{"compound": "tetragonal Lu2ScAlO6", "space_group": "P4/mmm, tetragonal", "method": "DFT (PBEsol)", "harmonic mean of the directional hole effective masses [mₑ]": 0.828, "Hill shear modulus [GPa]": 109.6, "Hill-averaged Young's modulus [GPa]": 277.2, "single-crystal elastic constant C11 [GPa]": 343.7, "single-crystal elastic constant C12 [GPa]": 161.8}
{"compound": "tetragonal CaAg2GeO4", "space_group": "I-42m, tetragonal", "method": "DFT (PBEsol)", "remark": "doubtful", "harmonic mean of the directional hole effective masses [mₑ]": 2.987}